DFT results

Q: What does r2SCAN+rVV10 give for MeOH adsorbed on fluorinated wurtzite ZnO(0001), with 5.6 bridging F per nm² (associative (non-dissociative) adsorption at 0.92 nm⁻²) (remark: the slab has an unscreened polarization field; a bond of the surface opens)?
A: The minimum O-Zn distance between adsorbate O and surface Zn is 2.01 Å, the minimum H-bond length, adsorbate O-H···F (H···acceptor distance) is 1.45 Å, the maximum adsorption-induced O–H bond length change is 0.064 Å, the maximum adsorption-induced C–O bond length change is 0.013 Å and the maximum adsorption-induced C–H bond length change is -0.005 Å.